First-principles data

O interstitial in amorphous In-Ga-O (In:Ga = 3:1), at a site where it rests at charge 0 as a peroxide ion, with O bonded to In at 2.11 Å, In at 2.13 Å, and O bonded to In at 2.12 Å, Ga at 2.14 Å, Fermi level at the conduction band minimum, against ½O2; HISS (remark: a learned potential made the glass; not checked against measurements, and a related check on crystals missed; one site in one model; includes a lasting rearrangement of the glass); formation energy in charge state 0 0.95 eV
O interstitial in amorphous Ga2O3, at a site where it rests at charge 0 as a peroxide ion, with O bonded to Ga at 1.88 Å, Ga at 2.08 Å, and O bonded to Ga at 1.88 Å, Ga at 2.01 Å, Fermi level at the conduction band minimum, against ½O2; DFT-HSE06 (remark: a learned potential made the glass; not checked against measurements, and a related check on crystals missed; one site in one model); formation energy in charge state 0 1.15 eV; formation energy in charge state -2 -2.67 eV
N* on Al/Ir-terminated IrAl(110); optB88-vdW//rev-vdW-DF2 (remark: the same calculation in rev-vdW-DF2 missed its lab check); ΔEf [NH3(g)/H2(g) reference] 0.79 eV
N2_i molecule in a-In-Ga-Zn-O at an In:Ga:Zn atomic ratio of 5:1:3, at a site beside a void where it rests at charge 0 as an N2 molecule, with N bonded to no metal, and N bonded to no metal, Fermi level at the conduction band minimum, against N2 gas; DD-PBE0 (remark: a learned potential made the glass; not checked against measurements; without dispersion; one site in one model); formation energy in charge state 0 0.88 eV